{"formula": "NiSi growth on Ni/Si-terminated NiSi(111) by thermal ALD with Ni(iPr2DAD)2 as precursor and Si2Cl6 followed by H2 as co-reactants", "case": "doses: 10 Pa for 2 s then 100 Pa for 10 s then 100 Pa for 10 s, with 5 s purges, iPr-dad: 1,4-diisopropyl-1,4-diazabutadiene", "xc": "a mean-field microkinetic model on RPBE//rev-vdW-DF2 (worse than guessing on published processes)", "remark": "this model missed its lab check; growth from the precursor alone may be false; the model has no sink for the precursor's carbon, so any that stays limits growth; no growth of NiSi; that may be false, as this functional puts deposition too far uphill", "net growth per cycle (GPC) of Ni at 400 °C [atoms/nm²]": 0.00, "net growth per cycle (GPC) of Si at 400 °C [atoms/nm²]": 0.00}